DFT results

an isolated slab with 5 metal-atom layers built from bulk P42/nmc ZrO2 in the (101) orientation (indexing cell: 3.6 × 3.6 × 5.2 Å, supercell: 2×1, surfaces: bare) was studied in PBEsol on r2SCAN+rVV10 geometries (remark: not checked against measurements), where its surface formation energy (mean of both faces) equals 1.2 J/m^2, its relative energy with the bulk monoclinic (P21/c) phase set to zero equals 416.6 meV per cation, its ΔE_bulk of the parent phase relative to the m-phase (P21/c) equals 78.7 meV per cation and its magnitude of the vacuum-level offset between the two faces equals 0.00 eV.

Within HSE06 on r2SCAN+rVV10 geometries, an unsupported (001) nanosheet comprising 6 cationic layers of m-HfO2 (P21/c) (adsorbate density 2 HF/26 Å² on each face) (remark: not checked against measurements) is found to have a surface formation energy (mean of both faces, relative to the crystal and free HF at 0 K) of -0.7 J/m^2, a total energy referenced to the bulk monoclinic (P21/c) crystal and isolated HF molecules at T = 0 K of -187.2 meV per cation and an E_ads per HF on the clean slab (negative if exothermic) of -1.888 eV.

an unsupported (101) nanosheet comprising 12 cationic layers of orthorhombic Pca21-Hf0.5Zr0.5O2 (adsorbed OH⁻/H⁺ pairs at 1 per 37 Å² (anion on the positive face, cation on the negative), alternately stacked Hf and Zr planes, polar direction parallel to c) was studied in r2SCAN+rVV10 (remark: not checked against measurements), where its surface formation energy (mean of both faces, relative to the crystal and free H2O at 0 K) equals 1.5 J/m^2, its total energy referenced to the bulk monoclinic (P21/c) crystal and isolated H2O molecules at T = 0 K equals 319.8 meV per cation, its ΔE_bulk of the parent phase relative to the m-phase (P21/c) equals 38.7 meV per cation and its total-energy change per pair of compensating surface charges, relative to the bare film, with H2O consumed (negative if favored) equals -3.942 eV.

Within LDA on r2SCAN+rVV10 geometries, a free-standing β-Ga2O3 (-201) slab (C2/m phase) with 6 cation layers (hkl for a 12.2 × 3.0 × 5.8 Å cell, ε_biax = -2%, bare) (remark: not checked against measurements) is found to have a surface formation energy (mean of both faces, relative to the equally strained crystal) of 1.2 J/m^2, an energy relative to the bulk β (C2/m) phase without strain of 277.0 meV per cation, an energy of the equally strained crystal that it was cut from relative to the bulk β (C2/m) phase without strain of 5.3 meV per cation and a magnitude of the vacuum-level offset between the two faces of 0.00 eV.